crystal  symmetry  system  functional  remark  result
Si<sub>3</sub>N<sub>4</sub>(0001) (β phase, NH<sub>2</sub>: 6.0 nm⁻², NH: 6.0 nm⁻²)  -  C atom (bonded to 3 H and C; one of 8 alike) of intact adsorbed Hf(OiPr)4, at a coverage of 0.67/nm²  r2SCAN on r2SCAN+rVV10 geometries  -  Bader charge of C (ground state) 0.03 e; Bader charge of C (with the core hole, counting its charge) -1.09 e; adsorbate's gain of Bader electrons with the core hole (which overstates the charge transfer) 0.07; range of the initial-state C 1s shifts over the like atoms (highest less lowest) 0.25 eV
an N dangling bond (backed by two Si and one Ga) near the interface of Si3N4 on the polar faces of GaN  -  1.1 Å into the amorphous Si3N4 from interface 1, the Ga face, (0001), of GaN against Si3N4  hybrid DFT (HSE06)  one site in one model  net spin moment (charge state 0) 1 μB; length of the N atom's shortest bond, to Si (charge state 0) 1.801 Å; intrinsic atomic orbital (IAO) charge of the N atom (charge state 0) -0.76 e; largest Hirshfeld spin of one atom, on N (charge state 0) 0.60 μB
gas-phase dissociation SiH2F(NsBu2) → SiH2F + NsBu2  -  -  r2SCAN-D4//ωB97X-D3(BJ)  not checked against measurements  bond dissociation energy at 0 K 3.79 eV
In3AlAs4  P-43m  C on Al's site, an ordered alloy  HSE06 + a hydrogenic model with r2SCAN's band mass  spin-orbit coupling matters here, and is left out; this method missed its lab check  transition level above valence band (+1/0) 1.04 eV; transition level below conduction band (+1/0) 0.00 eV
gas-phase reaction LaCl3(OMe2) → LaCl3 + Me2O  -  -  a collision-limit estimate on CCSD(T)//PBE0-D3(BJ)  not checked against measurements  log10 of an upper bound on the high-pressure rate constant in s⁻¹ (200 °C) 4.5; log10 of an upper bound on the high-pressure rate constant in s⁻¹ (300 °C) 6.8; log10 of an upper bound on the high-pressure rate constant in s⁻¹ (400 °C) 8.5
monoclinic ZrO2  P21/c  Sn on Zr's site, in its lowest form at each charge  DD-r2SCAN  the supercell may bias an open shell's anisotropy; not checked against measurements  lowest principal value of the elastic dipole (positive if it expands the crystal) (charge +1, Fermi level at the valence band top) -2.7 eV; middle principal value of the elastic dipole (positive if it expands the crystal) (charge +1, Fermi level at the valence band top) 0.7 eV; highest principal value of the elastic dipole (positive if it expands the crystal) (charge +1, Fermi level at the valence band top) 2.9 eV
Cp adsorbed on Sc/Si-terminated ScSi(010) (axes c < a < b)  -  -  optB88-vdW//rev-vdW-DF2  the same calculation in rev-vdW-DF2 missed its lab check  formation energy (against CH4(g) and H2(g)) 3.87 eV
gaseous AlCl(OEt)  -  name: chloro(ethoxo)aluminium  B2GP-PLYP-D3(BJ)//ωB97X-D3(BJ)  not checked against measurements  vertical ionization energy 8.51 eV; adiabatic ionization energy 7.23 eV; vertical electron affinity 1.36 eV; adiabatic electron affinity 1.86 eV; anion vertical detachment energy 2.37 eV
(001)-oriented monoclinic HfO<sub>2</sub> between two (111)-oriented TiN electrodes  -  Hf atom (bonded to 7 O at 2.00 to 2.37 Å; 5.4 Å into the monoclinic HfO2(001) from the electrode's outer plane) in a stack  DFT (r2SCAN)  one small model of the interface  Bader charge of Hf (ground state) 2.72 e
gas-phase dissociative ionization e⁻ + SH(OEt) → SH + OEt⁺ (rearranged) + 2 e⁻  -  -  r2SCAN-D4//ωB97X-D3(BJ)  not checked against measurements  thermochemical threshold energy at 0 K 8.74 eV
SiH<sub>4</sub> on Si-H-terminated α-cristobalite SiO<sub>2</sub>(101) (4.9 Si-H per nm²)  -  molecular adsorption, coverage 0.61 nm⁻²  rev-vdW-DF2//r2SCAN+rVV10  not checked against measurements  adsorption energy (negative if bound) -0.16 eV
interstitial O at the coincidence interface of RuAl(110) with Ta-terminated WC-type TaN(0001)  -  1.51 nm² of interface per solute atom, surface cell ratio 6:10, relative rotation 24.7°, residual TaN strain 1.6% / -0.5%  DFT-PBEsol  the same calculation in r2SCAN missed its lab check; an idealized interface, with no sites tried inside the TaN; the conductor would break within itself first  Rice-Wang change in the work of separation per solute atom (negative if embrittling) (solute on the TaN fracture surface) -2.89 eV
Ruddlesden-Popper phase Sr<sub>4</sub>Zr<sub>3</sub>O<sub>10</sub>  -  stress-free, space group P21/c, the ideal Ruddlesden-Popper cell's axes a ≤ b, single domain at 0 K and fixed strain  DFT-PBEsol  the Ruddlesden-Popper cell can't hold tilts that may lower it  lowest principal static permittivity 22.2; middle principal static permittivity 31.2; highest principal static permittivity 37.2
a-Si<sub>4</sub>O<sub>5</sub>N<sub>2</sub>  -  reaction Si-N + HF → Si-F + H-N of one molecule with one Si-N bond, at one 1.84 Å bond picked for a low product, with the attacked Si bonded to 3 O and 1 N, and the leaving N to 3 Si at angles of 110° and 142° to the bond, in the product  r2SCAN+rVV10  a learned potential made the glass  Bader charge of the attacked Si 3.27 e; Bader charge of the leaving N -2.00 e; Bader charge of the molecule's F -0.86 e; Bader charge of the transferred H 0.47 e
oxygen vacancy near the a-Al<sub>2</sub>O<sub>3</sub>/a-InGa<sub>3</sub>Zn<sub>2</sub>O<sub>8</sub> interface  -  a-InGa<sub>3</sub>Zn<sub>2</sub>O<sub>8</sub> side, 5.0 Å from interface 1, local coordination 2 Ga + 2 Zn  TASK  one site in one model; shallow levels aren't counted; includes a wider rearrangement of the stack; a lower structure may be missing  stable charge with the Fermi level at the VBM of amorphous InGa3Zn2O8 2 e; stable charge with the Fermi level at the CBM of amorphous InGa3Zn2O8 0.00 e
amorphous In-Zn oxide (In:Zn = 1:2)  -  O atom (bonded to 2 In and 2 Zn at 1.98 to 2.52 Å), defect-free, quenched sample 1  HSE06 on r2SCAN geometries  such values missed their lab check; a learned potential made the glass  quadrupole coupling C_Q of ¹⁷O 3.11 MHz
surface decomposition of SiClI<sub>3</sub>* to SiI<sub>3</sub>* + Cl* on the Si termination of tetragonal-phase MoSi<sub>2</sub>(112)  -  -  rev-vdW-DF2  this method missed its lab check; the barrier may be far too high, as the path may not begin at the reactant's lowest pose; DFT didn't follow the whole path; an earlier saddle may be higher  energy of the transition state relative to the gas-phase reactant -1.13 eV
clean Mo(110)  -  reaction MoO2Cl2 → MoO2Cl* + Cl* at a full inhibitor layer of 1,3-dimethylimidazol-2-ylidene (bound by IMe → C5H7N2* + ½ H2; 2.6 per nm²), lateral cell area 1.54 nm², under 10 Pa of gas  transition-state theory on optB88-vdW//r2SCAN+rVV10  not checked against measurements; an unconfirmed saddle; the inhibitors move aside, over an unknown barrier; with estimated vibrations  Arrhenius activation energy of the reaction from the adsorbed state (400 °C) 0.23 eV; log10 of the rate constant of the reaction from the adsorbed state in s⁻¹ (400 °C) 11.5; log10 of the reverse rate constant in s⁻¹ (400 °C) -1.2; log10 of the reaction probability per collision (400 °C) 0.0
two-atom system of uncharged S and Ir in free space  -  lowest-energy state found, classical scattering from the repulsive branch, as a function of c.m. collision energy  scalar-relativistic Hartree-Fock  not checked against measurements  momentum-transfer cross section (at 100 eV) 4.01 Å²; momentum-transfer cross section (at 300 eV) 2.55 Å²; momentum-transfer cross section (at 1000 eV) 1.38 Å²; momentum-transfer cross section (at 3000 eV) 0.705 Å²
gas-phase reaction AlBr3 → AlBr2 + Br  -  -  ωB97M(2)//PBE0-D3(BJ)  not checked against measurements  reaction enthalpy at 298 K 407.5 kJ/mol
H<sub>3</sub>PO<sub>4</sub>-mediated Si–N bond cleavage in the Si(NH<sub>2</sub>)<sub>2</sub>F-NHSiH<sub>3</sub> cluster model of SiN_x in water  -  1 further explicit water, etchant at 1 mol/L, associative path  PBE0-D3(BJ)/SMD//B3LYP-D4  this method missed its lab check; probably overstates the barrier, as another protonated group would leave first; ωB97M-V's Si-N barriers are far below those from measured etch rates  Gibbs energy barrier at 25 °C (largest rise from the reactants or any minimum reached first) 32.0 kJ/mol; log10 of the Eyring rate per bond in s⁻¹ (25 °C, 1 mol/L of etchant) 7.2
a 2-atom Mo cluster on θ-TaN(0001), with a full layer of NH in the places of the next N  -  lowest form found, unreacted with the surface  RPBE  the same calculation in r2SCAN+rVV10 missed its lab check; rests on an intact structure that is metastable against reacting with the surface; an idealized termination  binding energy per atom against isolated adatoms (positive if bound) 0.51 eV; energy to detach one atom as an isolated adatom 1.02 eV; energy per atom relative to the bulk metal 3.01 eV; binding energy per atom against free atoms (positive if bound) 2.64 eV
silicon (100)-(2×1) surface, dimer dangling bonds each saturated by one H  -  reaction Si-H* + MgCp2 → Si-Mg(C5H5)* + CpH (ligand exchange on a hydrogen-ended surface), 1.18 nm² surface cell  r2SCAN+rVV10  -  zero-point correction to the activation barrier (from the adsorbed state) -0.07 eV; zero-point correction to the transition-state energy (relative to the separated reactants) -0.07 eV; zero-point correction to the adsorption energy before reaction 0.00 eV; zero-point correction to the reaction energy (from the separated reactants to the separated products) 0.05 eV
tetragonal (P42/nmc) phase of ZrO<sub>2</sub> with cation-site Y on 12.5% of cation sites and anion-site F on 6.25% of anion sites  -  zero pressure, one Zr<sub>28</sub>Y<sub>4</sub>O<sub>60</sub>F<sub>4</sub> SQS  DFT (r2SCAN)  the same calculation in r2SCAN+rVV10 missed its lab check  energy relative to the polar Pca21 phase 13.4 meV per formula unit
reaction Ti(N(CH3)2)* → Ti(CH3NCH2)* + H* on Al-terminated Al3Ti(110)  -  -  RPBE//rev-vdW-DF2  this method puts whole depositions too far uphill; the program warned about an electronic state  reaction energy (each species adsorbed separately) 0.22 eV
gaseous Ru3(CO)12 in the saturated vapor over solid Ru3(CO)12  -  4 formula units per primitive cell of the P21/c molecular crystal  rev-vdW-DF2  this method missed its lab check on differences between like compounds; melting and decomposition are ignored; this method overstates metal-organics' vapor pressures, on average over tenfold; this functional's sublimation energies depend on the pseudopotentials  mole fraction (at the temperature where the vapor pressure is 1 Torr) 1
the gas-phase dissociation ScCl3(OH2) → ScCl2(OH2) + Cl  -  -  r2SCAN-D4//ωB97X-D3(BJ)  not checked against measurements  bond dissociation energy at 0 K 5.27 eV
subsurface interstitial O under the Si-terminated MnP-type RhSi(011) surface  -  axes b < a < c, 1.3 O atoms/nm², most stable site 2.15 to 4.3 Å deep  rev-vdW-DF2  a whole plane shifted sideways, so it may depend on the slab's size  largest displacement of a host atom 0.57 Å; strain energy of the host lattice 1.31 eV
acid attack by H<sub>3</sub>O⁺ on the phosphosilicate glass (PSG) model cluster PO(OH)<sub>2</sub>-OSi(OH)<sub>3</sub> in water with hydrolysis of the P–O bond  -  3 extra explicit H2O, [etchant] = 1 M, associative pathway  ωB97M-V/SMD//B3LYP-D4  this method missed its lab check; probably too high, as the hydronium must stay beside the bond  gas-phase electronic part of the Gibbs energy barrier at 25 °C -12.1 kJ/mol; continuum solvation part of the Gibbs energy barrier at 25 °C 61.2 kJ/mol; zero-point part of the Gibbs energy barrier at 25 °C 10.9 kJ/mol; thermal enthalpy part of the Gibbs energy barrier at 25 °C -8.6 kJ/mol; entropic (-TΔS) part of the Gibbs energy barrier at 25 °C 71.9 kJ/mol
orthorhombic Ni<sub>2</sub>Si (dinickel silicide)  Pnma  Ti<sub>Si</sub>  r2SCAN + defect scattering theory  not checked against measurements  residual resistivity in the dilute limit (averaged over directions) 20.4 μΩ cm per at.%; residual resistivity in the dilute limit (along a) 20.1 μΩ cm per at.%; residual resistivity in the dilute limit (along b) 19.3 μΩ cm per at.%; residual resistivity in the dilute limit (along c) 21.8 μΩ cm per at.%
wurtzite gallium nitride  P6<sub>3</sub>mc  interstitial chromium (Cr<sub>i</sub>) diffusion, path: the lowest for long-range travel within one plane, charge +3  DFT-PBEsol  the supercell may bias an open shell's anisotropy; not checked against measurements  slope of the migration barrier with tensile biaxial strain in the (001) plane -24 meV/%; slope of the migration barrier with tensile strain under uniaxial stress along [100] (minimum over orientations) -41 meV/%; slope of the migration barrier with tensile strain under uniaxial stress along [100] (maximum over orientations) 30 meV/%
two-atom system of uncharged Tc and Pb in free space  -  lowest-energy electronic solution found, head-on encounter, energy as E<sub>CM</sub>  scalar-relativistic MP2  not checked against measurements  distance of closest approach (at 300 eV) 0.996 Å; distance of closest approach (at 1000 eV) 0.748 Å; distance of closest approach (at 3000 eV) 0.548 Å